First-principles data

ZnEt2 adsorbed on chlorinated monoclinic HfO2(-111), with 2.3 terminal Cl and 6.9 bridging Cl per nm², molecular adsorption, coverage 0.76 nm⁻²
functional: r²SCAN+rVV10
adsorbate charge state from Bader charge analysis (net charge, electron gain negative): 0.01 e
change in vacuum level on adsorption: 0.02 eV

N(ads) on Ir(211) predosed with F to 11.0 atoms per nm², cell cross-section 1.09 nm^2
functional: rev-vdW-DF2
remark: the layer rearranges into a higher form than its reference, and a lower one may exist
sum of net atomic Bader charges over the adsorbate: -0.53 e
change in surface work function after adsorption: 0.14 eV
wavenumber of the stiffest harmonic adsorbate mode: 695 cm⁻¹

W(CO)6 on trimethylsilylated α-cristobalite SiO2(101) (2.4 OSiMe3 and 2.4 OH per nm²), molecular adsorption, coverage 0.61 nm⁻²
functional: r²SCAN+rVV10
remark: one of several forms of this termination
adsorbate charge state from Bader charge analysis (net charge, electron gain negative): -0.03 e
change in vacuum level on adsorption: 0.08 eV

NiCl adsorbate on the NiAl(110) slab with mixed Al–Ni termination and a pre-existing adlayer of 7.5 AlCl units per nm², cell cross-section 0.94 nm^2
functional: rev-vdW-DF2
remark: the layer rearranges into a higher form than its reference, and a lower one may exist
sum of net atomic Bader charges over the adsorbate: -1.55 e
change in surface work function after adsorption: 0.55 eV
wavenumber of the stiffest harmonic adsorbate mode: 323 cm⁻¹

CHCCHCHCHC adsorbate on Ru/Si-terminated RuSi(110) in the CsCl structure
functional: rev-vdW-DF2
sum of net atomic Bader charges over the adsorbate: -1.84 e
work function change upon adsorption at one adsorbate per 0.97 nm²: -0.63 eV
wavenumber of the stiffest harmonic adsorbate mode: 3078 cm⁻¹

CN on the (0001) surface of ruthenium precovered with 5.9 nitrogen atoms per nm², cell cross-section 1.02 nm^2
functional: rev-vdW-DF2
sum of net atomic Bader charges over the adsorbate: -0.65 e
change in surface work function after adsorption: 0.21 eV
wavenumber of the stiffest harmonic adsorbate mode: 1704 cm⁻¹

HNMe2 adsorbed on hydroxylated monoclinic ZrO2(-111), with 4.5 bridging OH per nm², molecular adsorption, coverage 0.75 nm⁻²
functional: r²SCAN+rVV10
adsorbate charge state from Bader charge analysis (net charge, electron gain negative): 0.04 e
change in vacuum level on adsorption: -0.36 eV

CH2CH2CH2CH2CH ring adsorbed on Al/Sc-terminated Al3Sc(111)
functional: rev-vdW-DF2
sum of net atomic Bader charges over the adsorbate: -0.74 e
work function change upon adsorption at one adsorbate per 1.16 nm²: -0.50 eV
wavenumber of the stiffest harmonic adsorbate mode: 3003 cm⁻¹

I* on O-precovered, Si-terminated tetragonal MoSi2(112) (14.5 O/nm²), cell cross-section 1.24 nm^2
functional: rev-vdW-DF2
remark: the surface itself rearranges; the layer has a lower arrangement that the search missed; may include a further rebuilding of the surface
sum of net atomic Bader charges over the adsorbate: -0.50 e
change in surface work function after adsorption: -0.20 eV
wavenumber of the stiffest harmonic adsorbate mode: 164 cm⁻¹

SiH2Cl adsorbed on Si-terminated CoSi2(111) precovered with 4.0 (Cp) per nm², cell cross-section 1.49 nm^2
functional: rev-vdW-DF2
remark: the surface itself rearranges
sum of net atomic Bader charges over the adsorbate: -0.29 e
change in surface work function after adsorption: 0.15 eV
wavenumber of the stiffest harmonic adsorbate mode: 2258 cm⁻¹

CH3N(CH3)CH2CHN(CH2)CH2 adsorbed on Si-terminated NiSi2(111)
functional: rev-vdW-DF2
sum of net atomic Bader charges over the adsorbate: -1.33 e
work function change upon adsorption at one adsorbate per 1.15 nm²: -0.82 eV
wavenumber of the stiffest harmonic adsorbate mode: 3017 cm⁻¹

CHC adsorbed on the Al-terminated θ-CuAl2(001) surface
functional: rev-vdW-DF2
remark: the surface itself rearranges
sum of net atomic Bader charges over the adsorbate: -2.52 e
work function change upon adsorption at one adsorbate per 1.46 nm²: 0.05 eV
wavenumber of the stiffest harmonic adsorbate mode: 2888 cm⁻¹

CO2 adsorbed on a free monolayer of WSe2, coverage 0.66 per nm², intact
functional: r²SCAN+rVV10
adsorbate charge state from Bader charge analysis (net charge, electron gain negative): -0.03 e
change in vacuum level on adsorption: -0.01 eV

NMe3 adsorbed on bare Mo(110), molecular adsorption, coverage 0.89 nm⁻²
functional: r²SCAN+rVV10
adsorbate charge state from Bader charge analysis (net charge, electron gain negative): -0.03 e
Φ(with adsorbate) − Φ(without adsorbate): -1.03 eV

AlMe3 adsorbed on β-Si3N4(0001) with 6.0 NH2 and 6.0 NH per nm², molecular adsorption, coverage 0.67 nm⁻²
functional: r²SCAN+rVV10
adsorbate charge state from Bader charge analysis (net charge, electron gain negative): -0.02 e
change in vacuum level on adsorption: 1.02 eV

Co(CO)3(NO) adsorbed on the clean Cu(111) surface, molecular adsorption, coverage 1.14 nm⁻²
functional: r²SCAN+rVV10
adsorbate charge state from Bader charge analysis (net charge, electron gain negative): -0.89 e
Φ(with adsorbate) − Φ(without adsorbate): 0.31 eV

CCN adsorbed on CoAl(110) exposing both Al and Co atoms
functional: rev-vdW-DF2
sum of net atomic Bader charges over the adsorbate: -1.02 e
work function change upon adsorption at one adsorbate per 0.91 nm²: 0.98 eV
wavenumber of the stiffest harmonic adsorbate mode: 2121 cm⁻¹

F* on Al-terminated RuAl(100) with CH3* preadsorbed at a coverage of 5.6 nm⁻², cell cross-section 1.07 nm^2
functional: rev-vdW-DF2
sum of net atomic Bader charges over the adsorbate: -0.89 e
change in surface work function after adsorption: 0.35 eV
wavenumber of the stiffest harmonic adsorbate mode: 556 cm⁻¹

iPrOH adsorbed on diamond(100)-(2×1), with one H on each dimer atom, molecular adsorption, coverage 0.99 nm⁻²
functional: r²SCAN+rVV10
adsorbate charge state from Bader charge analysis (net charge, electron gain negative): -0.01 e
change in vacuum level on adsorption: 0.23 eV

Si(OEt)4 adsorbed on TiN(111), with a full layer of NH in the places of the next N, coverage 0.68 per nm², intact
functional: r²SCAN+rVV10
remark: an idealized termination
adsorbate charge state from Bader charge analysis (net charge, electron gain negative): -0.02 e
Φ(with adsorbate) − Φ(without adsorbate): -0.15 eV

HfCl4 adsorbed on bare θ-TaN(0001), ending in Ta, coverage 1.12 per nm², intact
functional: r²SCAN+rVV10
remark: partly dissociated, with a bond stretched by over 18%; the surface is metastable, as it has a lower form; at best metastable, as a reacted form is lower in r2SCAN+rVV10
adsorbate charge state from Bader charge analysis (net charge, electron gain negative): -1.14 e
Φ(with adsorbate) − Φ(without adsorbate): -0.29 eV

H(ads) on bare Co(0001), atomic adsorption, coverage of 1.19 nm⁻²
functional: r²SCAN+rVV10
adsorbate charge state from Bader charge analysis (net charge, electron gain negative): -0.36 e
Φ(with adsorbate) − Φ(without adsorbate): -0.02 eV
adsorbate spin magnetic moment from Hirshfeld partitioning (absolute value): 0.01 Bohr magnetons

SiH3(NMe2) adsorbed on bare anatase TiO2(101), molecular adsorption, coverage 0.86 nm⁻²
functional: r²SCAN+rVV10
adsorbate charge state from Bader charge analysis (net charge, electron gain negative): 0.12 e
change in vacuum level on adsorption: -0.69 eV

N(CH3)2 adsorbed on Si-terminated C54-TiSi2(111) precovered with 8.8 Si per nm², 1.82 nm² cell
functional: rev-vdW-DF2
remark: the surface itself rearranges; the search may have missed a lower arrangement of the layer
sum of net atomic Bader charges over the adsorbate: -0.81 e
change in surface work function after adsorption: -0.37 eV
wavenumber of the stiffest harmonic adsorbate mode: 3022 cm⁻¹